Simulation summary

GaTaY (space group #129) / BEEF-vdW / ΔEf -0.35 eV atom⁻¹
CoPt5 (space group #123) / DFT-PBEsol / ΔEf -0.04 eV atom⁻¹
SiGe2C (space group P3m1) / DFT-HSE06 (remark: doubtful: it includes the strain energy of another functional's geometry) / ΔEf 1.06 eV atom⁻¹
Ca10N4S3Se (space group #1) / DFT-PBEsol / ΔEf -1.40 eV atom⁻¹